When a neutral Sn-on-Te antisite defect (next to 1 Ag, 2 In and 3 Sn) in monoclinic AgSn2InTe4 (P2/m) (supercell size: 32 atoms) is calculated with r2SCAN+SOC, the electronic density of states near the Fermi level (within about 0.4 eV) is 0.354 states/eV per atom. We ran r2SCAN on Ni substituting for Pt in Pt2Pd (I4/mmm) (1 in 18) (remark: doubtful: the run may have ended in a false, metastable or unconverged electronic or spin state) and found that its electronic density of states near the Fermi level (within about 0.4 eV) is 1.524 states/eV per atom, its net magnetic moment of the simulation cell (spin only) is 0.032 Bohr magnetons and its largest atomic spin magnetic moment is 0.006 Bohr magnetons. We ran HSEsol on a neutral Hf-on-Zn antisite defect in tetragonal HfNi2ZnAl4 (I4/mmm) (supercell size: 32 atoms) and found that its electronic density of states near the Fermi level (within about 0.4 eV) is 0.312 states/eV per atom. We ran r2SCAN+rVV10 on a Ni-for-Pd substitution (next to 4 Cu, 5 Pd and 3 Y) in orthorhombic Y2Pd5Cu5 (Pmmm) (1 in every 10 substituted) and found that its electronic density of states near the Fermi level (within about 0.4 eV) is 0.333 states/eV per atom. When triclinic Pt2Pd13 (P-1) is calculated with r2SCAN+rVV10, the electronic density of states near the Fermi level (within about 0.4 eV) is 1.647 states/eV per atom. We ran PBEsol on a Cu-for-Au substitution in Heusler ZrAu2In (Fm-3m) (1 in every 16 substituted) and found that its electronic density of states near the Fermi level (within about 0.4 eV) is 0.362 states/eV per atom. We ran r2SCAN+SOC on Mg6ZnAl (P-6m2) and found that its electronic density of states near the Fermi level (within about 0.4 eV) is 0.350 states/eV per atom. When Co2C (Pnnm) is calculated with HSE06, the electronic density of states near the Fermi level (within about 0.4 eV) is 0.519 states/eV per atom. When monoclinic Sc6As2PSb2Bi (C2/m) is calculated with LDA (VWN), the electronic density of states near the Fermi level (within about 0.4 eV) is 0.267 states/eV per atom. We ran r2SCAN on orthorhombic Y3Pt2Si3 (Cmcm) and found that its electronic density of states near the Fermi level (within about 0.4 eV) is 0.332 states/eV per atom. We ran LDA on a Cd-for-In substitution (site 3 of 3) in orthorhombic Ca2In8Ga (Cmmm) (1 in every 24 substituted) and found that its electronic density of states near the Fermi level (within about 0.4 eV) is 0.469 states/eV per atom. We ran HISS on a Pd-for-Sn substitution in ζ′-Au5Sn (1 in every 4 substituted) (remark: doubtful) and found that its electronic density of states near the Fermi level (within about 0.4 eV) is 0.298 states/eV per atom. We ran r2SCAN-L on Pd substituting for Au in Y2Au (Pnma) (1 in 8) and found that its electronic density of states near the Fermi level (within about 0.4 eV) is 0.883 states/eV per atom. When hexagonal Hf5In3 (P63/mcm) is calculated with PBEsol, the electronic density of states near the Fermi level (within about 0.4 eV) is 0.859 states/eV per atom. We ran N12 on a Zr-for-Hf substitution in tetragonal Hf2Zn (I4/mmm) (1 in every 18 substituted) and found that its electronic density of states near the Fermi level (within about 0.4 eV) is 0.737 states/eV per atom. We ran r2SCAN+rVV10 on a neutral vacancy on the Au sublattice in monoclinic IrAu2Zn5 (C2/m) (supercell size: 32 atoms) and found that its electronic density of states near the Fermi level (within about 0.4 eV) is 0.276 states/eV per atom.